Computed values

| compound | symmetry | method | result |
|---|---|---|---|
| MnCaOSe | Cmc2_1, orthorhombic | HSE06 | calculated least direct gap 3.26 eV |
| AuLiRb2H4 | Fddd, orthorhombic | r²SCAN | calculated least direct gap 2.55 eV; calculated band gap with spin-orbit coupling 2.54 eV |
| IrAgK2Cl6 | R-3, rhombohedral | HSE06 | calculated least direct gap 2.58 eV; calculated band gap with spin-orbit coupling 2.48 eV; calculated least direct gap with spin-orbit coupling 2.48 eV |
| K5FrI6 | C2/m, monoclinic | HSE06 | calculated least direct gap 4.84 eV; calculated band gap with spin-orbit coupling 4.50 eV; calculated least direct gap with spin-orbit coupling 4.50 eV |
| C10H6N2S2 | C2/c, monoclinic | r²SCAN+rVV10 | calculated least direct gap 1.83 eV |
| C16H12N2O | P1 | HSE06 | calculated least direct gap 3.81 eV; calculated band gap with spin-orbit coupling 3.78 eV |
| UCr4Se8 | R-3m, rhombohedral | HSE06 | calculated least direct gap 0.70 eV |
| AgReO4 (silver(I) perrhenate) | Pmn2_1, orthorhombic | HSE06 | calculated least direct gap 4.14 eV; calculated band gap with spin-orbit coupling 3.77 eV; calculated least direct gap with spin-orbit coupling 4.04 eV |
| VCaKO4 | Cmcm, orthorhombic | HSE06 | calculated least direct gap 5.29 eV; calculated band gap with spin-orbit coupling 5.29 eV |
| NbOBr3 | P-421m | HSE06 | calculated least direct gap 2.97 eV; calculated band gap with spin-orbit coupling 2.92 eV |
| Cd3CaF8 | Pm-3m, cubic | r²SCAN | calculated least direct gap 4.45 eV |
| NbFr2F6 | C2/m, monoclinic | HSE06 | calculated least direct gap 2.34 eV |